First-principles data

(100)-oriented AuAsO$_3$ surface (space group C2/m), 7.3 Å thick film by LDA (remark: doubtful: it includes the strain energy of another functional's geometry) => surface energy per unit area 1.03 J/m^2
Ir$_3$Sn$_4$, (10-11) slab, approx. thickness 7 Å, Pb instead of the outermost Sn by PBEsol => ⟨d$_{NN}$⟩ 2.664 Å, thickness d from the bottommost to the topmost atom 5.746 Å, distance from a substituent to the closest unsubstituted atom of the slab 2.715 Å
MgCu$_2$SiTe$_3$S (space group Pc) by HSE06 => formation energy from the elements -0.49 eV atom⁻¹
Nb5Ni4P4 (space group P-1), Au substituting for Ni, 1 in 8 by HSE06 => ΔE$_{sub}$ 2.14 eV
Pt5NiGe4 (space group Amm2) by PBEsol => average volume per atom 15.5 Å^3/atom
PdAgZnIn (space group F-43m), (110) surface, 4.5 Å film by PET-OMat-S (machine-learned potential) => surface energy per unit area 0.64 J/m^2
Si2C (space group I-4m2), neutral Si vacancy (next to 2 C), 54-atom cell, Si-rich by HSE06 (remark: doubtful: it includes the strain energy of another functional's geometry) => defect formation energy 0.31 eV
SrNbO$_3$ (space group R-3m) by optPBE-vdW => density of states within about 0.4 eV of the Fermi energy 0.256 states/eV per atom
Ag$_7$Sn (space group Fm-3m), neutral Ag monovacancy ($\mathrm{V_{Ag}}$) (next to 10 Ag and 2 Sn), cell size N$_{atoms}$ = 32 by PBEsol => density of states within about 0.4 eV of the Fermi energy 0.294 states/eV per atom
L21 TiCo$_2$Al, Cu on the Ti site ($\mathrm{Cu_{Ti}}$), 25% Cu doping by LDA => density of states within about 0.4 eV of the Fermi energy 0.703 states/eV per atom, total magnetization of the cell 0.000 μ_B, largest local magnetic moment (spin contribution) 0.000 μ_B
TiRuP (space group P31m), As on the P site ($\mathrm{As_{P}}$) (next to 6 Ru and 3 Ti), 1 of 9 replaced by MS0 => density of states within about 0.4 eV of the Fermi energy 0.555 states/eV per atom
TaMo$_3$W$_4$B$_4$ (space group Amm2) by HSE06 => density of states within about 0.4 eV of the Fermi energy 0.398 states/eV per atom
Y$_2$HfZrN$_4$ (space group P2/m), neutral Zr-on-Hf antisite ($\mathrm{Zr_{Hf}}$), cell size N$_{atoms}$ = 32 by HSE06 => density of states within about 0.4 eV of the Fermi energy 0.193 states/eV per atom
AuIn$_2$ (space group Fm-3m), Mn on the In site ($\mathrm{Mn_{In}}$), 1 of 16 replaced by r2SCAN+rVV10 => density of states within about 0.4 eV of the Fermi energy 0.312 states/eV per atom, spin polarization near E$_F$ -2.69 %, total magnetization of the cell 4.463 μ_B, largest local magnetic moment (spin contribution) 4.456 μ_B
WMoPt$_4$, (110) slab, approx. thickness 8 Å, Fe instead of the outermost Mo by r²SCAN (remark: doubtful) => density of states within about 0.2 eV of the Fermi energy 0.860 states/eV per atom
(100)-oriented NaBaAgSnSe$_4$ surface (space group I-4), 7.4 Å thick film by optB88-vdW => ionization potential (IP) 5.66 eV